| compound | space group | case | method | remark | calculated band gap [eV] |
|---|---|---|---|---|---|
| tetragonal Rh2NiAl3 | #123 | (101) facet, 11.2 Å film | DFT (LDA) | - | 0.0 |
| ZrCuAl | P-6m2 | - | r²SCAN+SOC | - | 0.0 |
| LaAgSe2O8 | P-3m1 | - | WC | - | 1.9 |
| tetragonal Hf4FeSi | #124 | (101) facet, 6.1 Å film | hybrid DFT (HSE06) | - | 0.0 |
| triclinic CaSbO4 | #2 | - | TASK | - | 4.0 |
| BeZnTe2 | - | slab model of the (010) surface, about 8 Å thick ({11-20} on the underlying hexagonal axes), with S for the outermost Te | hybrid DFT (HSE06) | - | 3.3 |
| orthorhombic Mg3WN3 | #63 | - | BLYP | - | 0.0 |
| tetragonal Co3Zn | #123 | - | DFT (LDA) | - | 0.0 |
| tetragonal PuOI | #129 | - | rev-vdW-DF2 | doubtful | 0.0 |
| monoclinic Mg5In2Sn2 | #12 | (001) facet, 6.2 Å film | DFT (r2SCAN) | - | 0.0 |
| V3W3Cr2 | - | slab model of the (010) surface, about 8 Å thick ({110} on the underlying tetragonal axes), with Mo for the outermost V | hybrid DFT (HSE06) | - | 0.0 |
| Sc3SiSe2 | C2/c | (010) surface, 17.2 Å film | r²SCAN+SOC | - | 0.0 |